compound	symmetry	system	functional	result
CaBi2O6	P-31m	(2-1-11) surface	r²SCAN	E_surf 0.85 J/m²
Ta3Te	P21/m	-	r²SCAN	rigidity modulus 15 GPa; E 41 GPa